Crystal	Symmetry	System	Method	Lowest zone-center optical phonon frequency (negative if imaginary) [cm⁻¹]
Mg3Zn4O7	R3m	R3m order with 29% unlike pairs	rigid-ion Morse (force field)	41.75
C	-	sheet, +0.8% biaxial strain in its plane	PET-OMat-S (machine-learned potential)	868.8